AgAlSiTe2Se2 [C2] / HSE06 hybrid DFT / density ρ 4.874 g/cc / average nearest-neighbor distance 2.439 angstrom / unit-cell parameter a 8.447 angstrom / b 10.73 angstrom / lattice parameter c 5.917 angstrom / angle β between the conventional lattice vectors a and c 133.0 deg
V3Se [Pm-3n] / r2SCAN meta-GGA / density ρ 7.383 g/cc / average nearest-neighbor distance 2.423 angstrom / unit-cell parameter a 4.707 angstrom / avg. distance from Se to its 12 NNs 2.631 angstrom
Au3In3S3TeSe2 [Cm] / DFT (PBEsol) / density ρ 6.812 g/cc / average nearest-neighbor distance 2.551 angstrom / unit-cell parameter a 7.443 angstrom / b 12.90 angstrom / lattice parameter c 7.137 angstrom / angle β between the conventional lattice vectors a and c 110.4 deg
Rb6Na2Au4BiSb3 [Cm] / HSE06 hybrid DFT / density ρ 5.544 g/cc / average nearest-neighbor distance 3.127 angstrom / unit-cell parameter a 12.91 angstrom / b 13.33 angstrom / lattice parameter c 8.018 angstrom / angle β between the conventional lattice vectors a and c 123.5 deg
Ba8ZnHg3O12 [P1] / HSE06 hybrid DFT / density ρ 7.109 g/cc / average nearest-neighbor distance 2.286 angstrom / unit-cell parameter a 6.133 angstrom / b 6.583 angstrom / lattice parameter c 12.76 angstrom / avg. distance from Zn to its 4 NNs 2.014 angstrom
LaPrNi4In2 [C2/m] / DFT (PBEsol) / density ρ 8.463 g/cc / average nearest-neighbor distance 2.564 angstrom / unit-cell parameter a 10.30 angstrom / b 8.071 angstrom / lattice parameter c 8.678 angstrom / angle β between the conventional lattice vectors a and c 126.0 deg
Mg2Co3O8 [C2/m] / r2SCAN meta-GGA / density ρ 4.691 g/cc / average nearest-neighbor distance 1.872 angstrom / unit-cell parameter a 10.00 angstrom / b 5.593 angstrom / lattice parameter c 4.749 angstrom / angle β between the conventional lattice vectors a and c 109.6 deg
PdAuCu2Sn2 [Imma] / r2SCAN meta-GGA / density ρ 10.59 g/cc / average nearest-neighbor distance 2.687 angstrom / unit-cell parameter a 5.664 angstrom / b 5.669 angstrom / lattice parameter c 13.04 angstrom / avg. distance from Pd to its 9 NNs 2.751 angstrom
Sc4Al2As5Se [P1] / DFT (PBEsol) / density ρ 4.886 g/cc / average nearest-neighbor distance 2.616 angstrom / unit-cell parameter a 6.556 angstrom / b 6.560 angstrom / lattice parameter c 6.624 angstrom / avg. distance from Sc to its 6 NNs 2.714 angstrom
As3PSe6 [Cm] / HSE06+D3 / density ρ 5.046 g/cc / average nearest-neighbor distance 2.379 angstrom / unit-cell parameter a 13.44 angstrom / b 3.655 angstrom / lattice parameter c 10.54 angstrom / angle β between the conventional lattice vectors a and c 112.0 deg
BaCaMgMoO6 [F-43m] / HSE06 hybrid DFT / density ρ 5.244 g/cc / average nearest-neighbor distance 2.099 angstrom / unit-cell parameter a 7.930 angstrom / avg. distance from Ba to its 12 NNs 2.805 angstrom / avg. distance from Ca to its 12 NNs 2.805 angstrom
Hf2Ni3 [Cmce] / r2SCAN meta-GGA / density ρ 11.95 g/cc / average nearest-neighbor distance 2.436 angstrom / unit-cell parameter a 4.930 angstrom / b 8.474 angstrom / lattice parameter c 7.092 angstrom / avg. distance from Hf to its 15 NNs 2.951 angstrom